| Formula | Symmetry | System | Theory | Remark | E_f [eV] |
|---|---|---|---|---|---|
| trigonal As2AuLaZn | P3m1, trigonal | neutral As-on-Zn antisite, 45-site supercell, all Δμ = 0 relative to the elemental phases | r2SCAN+SOC | doubtful: it includes the strain energy of another functional's geometry | 1.80 |